Simulation summary

Crystal; Symmetry; Method; Result
AlBSF4; P-1; r²SCAN+rVV10; "mass per unit volume 2.39 g/cm³; E_compound − E_competing phases 41 meV per atom; cohesive energy 5.27 eV/atom"
BiBr3Cd3; Pm, No. 6; HSE06; theoretical bandgap 1.2 eV